DFT results

r2SCAN meta-GGA gives Ca on Ga's site next to interstitial Be in wurtzite GaN [P63mc] (charge +1, C1 but nearly Cs symmetry, local vibrational mode: the 7th highest of 9 found about its light atoms, mostly of atoms other than the defect's Be, in a phonon gap) (remark: further local modes may be missing) a share of the mode's kinetic energy (on an N 1.68 Å from the defect's Be) of 0.33, a share of the mode's kinetic energy (on an N 1.67 Å from the defect's Be) of 0.32, a share of the mode's kinetic energy (on an N 1.59 Å from the defect's Be) of 0.16 and a share of the mode's kinetic energy (on the defect's Be) of 0.05.